Computed values

formula	system	theory	remark	result
SiO₂ on strained Si₀.₇₅Ge₀.₂₅(001), lattice-matched in-plane to Si	Si dangling bond (backed by two Si and one Ge, a centre of the Pb family) with B in place of the Si near the interface, located in Si₀.₇₅Ge₀.₂₅, interface 1 at a distance of 0.9 Å	HSE06	one site in one model; this method missed its lab check	ε(0/-1) − E_VBM, Si₀.₇₅Ge₀.₂₅ 0.89 eV
silicon vacancy near the interface of pseudomorphic silicon on Si₀.₇₅Ge₀.₂₅(001)	Si₀.₇₅Ge₀.₂₅ side of interface 1, d = 7.6 Å, NN = 1 Ge + 3 Si	HSE06	one site in one model; this method missed its lab check	ε(-1/-2) − E_VBM, Si₀.₇₅Ge₀.₂₅ 0.80 eV; (-1/-2) charge transition level below the CBM of Si₀.₇₅Ge₀.₂₅ 0.20 eV; ε(-1/-2) − E_VBM, Si 0.97 eV; CTL (-1/-2) depth below the Si CBM 0.02 eV
Si vacancy near the interface of HfO₂/SiO₂ on Si₀.₇₅Ge₀.₂₅(001) strained in-plane to Si	3.1 Å below interface 1 on the Si₀.₇₅Ge₀.₂₅ side, top SiO₂/Si₀.₇₅Ge₀.₂₅(001) interface	HISS	one site in one model; the same calculation in HSE06 missed its lab check	ε(+1/0) − E_VBM, Si₀.₇₅Ge₀.₂₅ 0.11 eV